[r2SCAN+rVV10] Na₂VCl₆ (space group P3̄) (remark: the magnetic order is undecided): net magnetization = 0.11 μB/atom
[r²SCAN] FePt₄ (space group I4/m), (1 2 1) slab: electron work function = 5.43 eV
[r²SCAN] CuAlTeS (space group Cc): volume per atom = 22.5 Å³ per atom
[GGA-PBEsol] Mg₃MnBe₂Al₃ (space group P6̄2m): site magnetic moment (max.) = 2.53 μB, saturation magnetisation μ_0M_s = 0.00 T, modulus of the electron spin polarization P(E_F) = 0.00 %, energy of the lowest non-ferromagnetic order relative to the ferromagnetic state = -14 meV per magnetic atom
[r²SCAN] Ca3Sc4O9 (space group Amm2), (013) surface: specific surface energy = 1.06 J m-2
[HSE06, as a correction to r2SCAN] M'-YTaO₄ (space group P2/c), (0 1 0) slab, against: SiC: E_vac − E_VBM (HSE06) = 8.68 eV, electron affinity χ calculated with HSE06 = 2.99 eV
[r²SCAN] HfZrO₄ (space group P2₁), (1 0 2) slab: specific surface energy = 1.53 J m-2
[r2SCAN+U] Th₂V₂O₉ (space group Cmce): volume per atom = 18.2 Å³ per atom